DFT results

Pb4Zn3Se7 (space group R3m), at 4 GPa by DFT-PBEsol → a-axis length 3.947 Å, unit cell dimension c 69.83 Å, volumetric mass density 8.341 g/cm³, mean nearest-neighbour (NN) spacing 2.775 Å, smallest first-neighbour distance of lead 2.941 Å, longest center-to-vertex distance in the Pb coordination polyhedron 2.979 Å
GaAlP2 (space group P3m1) by DFT (LDA) → directionally averaged hole effective mass (harmonic mean) 0.321 m_e
Na3LuCl6 (space group R3) by SCAN → directionally averaged hole effective mass (harmonic mean) 1.671 m_e
lithium arsenate (space group P-43n), -3% biaxial strain in the (001) plane by PBE0-1/3 → onset energy of strong light absorption (abs. coeff. 10/μm) 8.542 eV, optical reflectance for 589 nm light 5.475 %, real part of the complex refractive index at 589 nm 1.611, k at 589 nm 0.000, real part of the complex refractive index at 193 nm 1.747, k at 193 nm 0.000
FeNiCu2 (space group P4mm) by PBEsol+SOC → magnetization M 0.73 μ_B/atom
Ag2ZnSiSe2Te2 (space group C2), +2% uniaxial strain along [100], other dimensions held by PET-MAD-S 1.6 (machine-learned potential) → E(ε) − E(0) 2.396 meV atom⁻¹, uniaxial stress (tension positive) 1.417 GPa
Rb3SiTe3 (space group C2/m) by DFT-PBEsol → static relative permittivity 8.6
Hg5S3Se2 (space group Cm), +0.8% uniaxial strain along [010] by DFT-r2SCAN → cell volume per atom 27.6 Å³ per atom
Ag2IrBr6 (space group R-3) by HISS → calculated bandgap energy 0.00 eV
germanium dioxide (space group Pbca) by DFT (LDA) → directionally averaged hole effective mass (harmonic mean) 4.445 m_e
Nb4Al3Mo2 (space group P-3m1) by MACE-MPA-0 (machine-learned potential) → cell volume per atom 16.4 Å³ per atom
Ti3Si5C8 (space group P3m1) by DFT-PBEsol → electron band mass 1.36 m_e
rhombohedral BiAlO3 (space group R3c) by DFT-r2SCAN → calculated lowest direct bandgap 3.475 eV
Hf2CuAs4 (space group P-4m2) by DFT-HSE06 (remark: doubtful: it includes the strain energy of another functional's geometry) → E_form -0.73 eV per atom
Zn2CdPb4STe6 (space group Cm) by PET-MAD-S 1.6 (machine-learned potential) → bulk elastic modulus 23 GPa
CoPd3 (space group R-3m), at 5 GPa by OFR2 → calculated bandgap energy 0.00 eV
Fe5Hg (space group Cmmm) by MACE-MPA-0 (machine-learned potential) → bulk elastic modulus 161 GPa
VCrMnGe (space group F-43m) by PBEsol+SOC (remark: doubtful) → magnetization M 0.49 μ_B/atom
GaBP2 (space group P-4m2) by DFT-PBEsol → elastic-constant Debye temperature TD 617.9 K
strontium lanthanum gallate (space group I4mm), on the lattice of SrLaAlO4 by DFT-PBEsol (remark: doubtful) → directionally averaged hole effective mass (harmonic mean) 0.821 m_e
Hf2Ti2SSe7 (space group P3m1) by vdW-DF3-opt2 (remark: doubtful: it includes the strain energy of another functional's geometry) → E_form -1.29 eV per atom
As4Te3 (space group R-3m), +0.8% biaxial strain in the (0001) plane by DFT-r2SCAN → perpendicular strain ε⊥ along the (0001) normal -1.505 %
Fe6In2SnSb (space group P-6m2), on the lattice of Pd6In2SnSb by GAM → magnetization M 1.64 μ_B/atom
C6H6N4O2 (space group P-1), +1% biaxial strain in the (100) plane by r2SCAN+D3(BJ) (remark: doubtful) → electron band mass 2.50 m_e
TiNi2Ga (space group P4/mmm), +1.6% biaxial strain in the (001) plane, other dimensions held by DFT (LDA) → calculated bandgap energy 0.00 eV
FePt2Zn (space group P4/mmm), +2.4% biaxial strain in the (001) plane by DFT-PBEsol (remark: doubtful) → MAE (positive for easy axis) -0.214 meV atom⁻¹, magnetocrystalline anisotropy energy per unit volume (positive values favor an easy axis) -2.453 MJ/m³
Pd9AgBi2 (space group P4/mmm) by DFT-r2SCAN → cell volume per atom 16.6 Å³ per atom
Hf3InP (space group Cmcm), +1.6% uniaxial strain along [010] by DFT-PBEsol → density of states within about 0.2 eV of the Fermi energy 0.701 states/eV per atom, E(ε) − E(0) 1.038 meV atom⁻¹, uniaxial stress (tension positive) 1.159 GPa
monoclinic copper germanium sulfide (space group Cc), -3% biaxial strain in the (100) plane by DFT-r2SCAN → directionally averaged hole effective mass (harmonic mean) 0.378 m_e, mean in-plane stress σ∥ (positive = tensile) -5.315 GPa
Hf15Ru (space group Pm-3m) by PET-OMat-S (machine-learned potential) → speed of sound (longitudinal, polycrystalline) 3.235 km/s, S-wave velocity of the polycrystalline material 1.572 km/s, elastic-constant Debye temperature TD 188.4 K
Mg6S5Se (space group C2/m) by DFT-HSE06 → bulk elastic modulus 78 GPa
LiLa2FeO6 (space group R-3), +0.75% uniaxial strain along [0001] by DFT-HSE06 (remark: not the ground state) → a-axis length 5.437 Å, unit cell dimension c 13.15 Å, volumetric mass density 6.460 g/cm³, mean nearest-neighbour (NN) spacing 1.975 Å, smallest first-neighbour distance of oxygen 1.832 Å, longest center-to-vertex distance in the O coordination polyhedron 2.037 Å